crystal, symmetry, case, method, remark, result
Cs2Rh2NiS4, -, "film, in (110) orientation,, approximately 8 Å thick, indexed in the ordered unit cell, with O on the outermost S sites", BEEF-vdW, -, average DOS within approximately ±0.2 eV of the Fermi level 0.556 states/eV per atom; DOS spin polarization near EF 5.03 %; maximum spin magnetic moment on a single atom 0.446 Bohr magnetons
NiGe(001), "P4/nmm, no. 129", film 4.8 angstroms in thickness, r2SCAN, doubtful, average DOS within approximately ±0.2 eV of the Fermi level 0.267 states/eV per atom